First-principles data

K2CrI4 (I4/mmm); r2SCAN+U+rVV10; partial DOS of Cr 3d states at E_F per eV and Cr atom: 0.41; partial DOS of I 5p states at E_F per eV and I atom: 0.064
CuInY (Pmma); r²SCAN; partial DOS of Y 4d states at E_F per eV and Y atom: 0.80; partial DOS of Cu 3d states at E_F per eV and Cu atom: 0.078; partial DOS of In 5s states at E_F per eV and In atom: 0.030; partial DOS of In 5p states at E_F per eV and In atom: 0.35